Calculated properties

Mn2Rh in I4/mmm, tetragonal / DFT-r2SCAN / theoretical density: 8.33 g/cc / decomposition energy ΔE_d (compound minus competing phases): -41 meV/atom / cohesive energy: 4.36 eV/atom / density of states at the Fermi level: 0.20 per eV per atom
MnPd3O8 in R-3m, rhombohedral / DFT-r2SCAN / theoretical density: 5.57 g/cc / decomposition energy ΔE_d (compound minus competing phases): 43 meV/atom / cohesive energy: 3.97 eV/atom
ZrTa2C2 in C2/c, monoclinic / DFT-r2SCAN / theoretical density: 11.58 g/cc / decomposition energy ΔE_d (compound minus competing phases): 109 meV/atom / cohesive energy: 8.08 eV/atom / density of states at the Fermi level: 0.41 per eV per atom
cubic BaSnO3, NSP calculation / DFT-r2SCAN / theoretical density: 7.16 g/cc / cohesive energy: 5.23 eV/atom [experiment: BaSnO3 (cubic, Pm-3m): density = 7.24 g/cm³ (298 K)]
Cs2KSbF6 in Fm-3m, cubic / DFT-r2SCAN / theoretical density: 4.21 g/cc / decomposition energy ΔE_d (compound minus competing phases): 63 meV/atom / cohesive energy: 3.80 eV/atom
C6O3N6 in P21, monoclinic / r2SCAN+D4 / theoretical density: 1.75 g/cc / decomposition energy ΔE_d (compound minus competing phases): 742 meV/atom
Fe7Ti3O15 in Cc, monoclinic / r2SCAN+U / theoretical density: 4.95 g/cc / decomposition energy ΔE_d (compound minus competing phases): 30 meV/atom
LaFeC2 in Amm2 / DFT-r2SCAN / theoretical density: 6.37 g/cc / decomposition energy ΔE_d (compound minus competing phases): 29 meV/atom / cohesive energy: 6.17 eV/atom / density of states at the Fermi level: 0.02 per eV per atom
Ga3VO7 in R3m, rhombohedral / r2SCAN+U / theoretical density: 4.73 g/cc / decomposition energy ΔE_d (compound minus competing phases): 22 meV/atom
Fe2Co5 in C2/m, monoclinic / DFT-r2SCAN / theoretical density: 8.59 g/cc / decomposition energy ΔE_d (compound minus competing phases): 11 meV/atom / cohesive energy: 4.82 eV/atom / density of states at the Fermi level: 0.70 per eV per atom
GdRhZn4 in F-43m, cubic / r2SCAN+rVV10 / theoretical density: 9.35 g/cc / decomposition energy ΔE_d (compound minus competing phases): -31 meV/atom / cohesive energy: 3.28 eV/atom
Ca3P4 in Fdd2, orthorhombic / r2SCAN+rVV10 / theoretical density: 2.62 g/cc / decomposition energy ΔE_d (compound minus competing phases): 20 meV/atom / cohesive energy: 4.12 eV/atom
MgRuO4 in Cmcm / DFT-r2SCAN / theoretical density: 4.05 g/cc / decomposition energy ΔE_d (compound minus competing phases): 119 meV/atom / cohesive energy: 4.75 eV/atom
ZrNF in R-3m, rhombohedral / DFT-r2SCAN / theoretical density: 5.07 g/cc / decomposition energy ΔE_d (compound minus competing phases): 122 meV/atom / cohesive energy: 6.50 eV/atom
ZnBeTe2 in I-42d, tetragonal / r2SCAN+rVV10 / theoretical density: 5.43 g/cc / decomposition energy ΔE_d (compound minus competing phases): 5 meV/atom / cohesive energy: 3.12 eV/atom
Pt2Bi3 in P63/mmc, hexagonal / DFT-r2SCAN / theoretical density: 13.52 g/cc / decomposition energy ΔE_d (compound minus competing phases): 74 meV/atom / cohesive energy: 3.85 eV/atom / density of states at the Fermi level: 0.45 per eV per atom
Cs2ZrF6 in P-3m1, trigonal / DFT-r2SCAN / theoretical density: 4.43 g/cc / decomposition energy ΔE_d (compound minus competing phases): -36 meV/atom / cohesive energy: 5.06 eV/atom
NaPt4Si3 in P4/mmm, tetragonal / DFT-r2SCAN / theoretical density: 11.44 g/cc / decomposition energy ΔE_d (compound minus competing phases): 14 meV/atom / cohesive energy: 5.45 eV/atom / density of states at the Fermi level: 0.29 per eV per atom
Ti3TeS5 in P3m1, trigonal / DFT-r2SCAN / theoretical density: 3.70 g/cc / decomposition energy ΔE_d (compound minus competing phases): 29 meV/atom / cohesive energy: 4.84 eV/atom / density of states at the Fermi level: 0.24 per eV per atom
Rh4Zn3As in Im-3m, cubic / r2SCAN+rVV10 / theoretical density: 10.69 g/cc / decomposition energy ΔE_d (compound minus competing phases): 28 meV/atom / cohesive energy: 4.41 eV/atom / density of states at the Fermi level: 0.23 per eV per atom
ScTe2 in Immm / r2SCAN+rVV10 / theoretical density: 6.15 g/cc / decomposition energy ΔE_d (compound minus competing phases): 56 meV/atom / cohesive energy: 4.22 eV/atom / density of states at the Fermi level: 0.28 per eV per atom
Sc3Ir4In in R-3m / DFT-r2SCAN / theoretical density: 12.79 g/cc / decomposition energy ΔE_d (compound minus competing phases): -1 meV/atom / cohesive energy: 6.29 eV/atom / density of states at the Fermi level: 0.03 per eV per atom
Sr3MgTa2O9 in P-3m1, trigonal / DFT-r2SCAN / theoretical density: 6.84 g/cc / decomposition energy ΔE_d (compound minus competing phases): 10 meV/atom / cohesive energy: 6.55 eV/atom
Sc2PtSn in Fm-3m / r2SCAN+rVV10 / theoretical density: 8.44 g/cc / decomposition energy ΔE_d (compound minus competing phases): 164 meV/atom / cohesive energy: 5.36 eV/atom / density of states at the Fermi level: 0.57 per eV per atom